crystal, symmetry, method, remark, magnetic moment per atom [μB per atom]
ordered Sb₂Te₂.₅Se₀.₅, Cm, r²SCAN+rVV10, -, 0.00
Ba₁₂Al₁₄O₃₃, I-4, DFT (r2SCAN), -, 0.00
Tl₂CdSnTe₄, I-42m, hybrid DFT (HSE06), -, 0.00
ErNiIn, P-62m, DFT (PBEsol), 4f moments left out, 0.00
Ni₂SiO₄ olivine, -, r²SCAN+U+rVV10, -, 0.00
Fe₂WO₆, P4₂/mnm, hybrid DFT (HSE06), -, 0.00
In₂₄GaAl₇P₃₂, P-43m, r²SCANh, -, 0.00
SmBiO₄, C2/c, DFT (r2SCAN), 4f moments left out, 0.00
Cd₂Sn₂SbP₃, C2, r²SCAN+rVV10, -, 0.00
Y₇Cu₁₆CoO₃₂, P1, r²SCAN+U, the magnetic order is undecided, 0.07
Li₂MgSiSe₄, Pmn2₁, DFT (r2SCAN), -, 0.00
HgGa₂Se₂, R-3m, vdW-DF3-opt2, -, 0.00